First-principles data

When IrHfSi2 (Pmn2_1, orthorhombic) is calculated with DFT-PBEsol, the formation energy is -0.7 eV/atom.